Crystal; Space group; System; Method; V/N [Å3/atom]
Zr2Co2Pb intermetallic; P4/mbm; nonmagnetic calculation; r2SCAN meta-GGA; 17
Hf3SiO8; C2; -; r2SCAN meta-GGA; 11
KSc(SO4)2; C2/m; -; r2SCAN+rVV10; 14
Zn4OSe3; P-43m; -; r2SCAN meta-GGA; 20
nickel vanadium telluride (NiVTe2); P-3m1; -; r2SCAN+rVV10; 21
actinium aluminum oxide (AcAlO3); Pm-3m; -; r2SCAN meta-GGA; 12
magnesium gallium telluride (MgGa2Te4); I-4; -; HSE06 hybrid DFT; 33
lanthanum bismuth telluride (LaBi3Te6); R3m; -; r2SCAN+rVV10; 36
Cu2MgSiTe4; I-42m; -; r2SCAN+rVV10; 27
BaMgSbF; P4/nmm; -; r2SCAN meta-GGA; 26
Cu5GeP; P4/mmm; -; r2SCAN meta-GGA; 13
gallium aluminum oxide (Ga2Al4O9); C2/m; -; HSE06 hybrid DFT; 10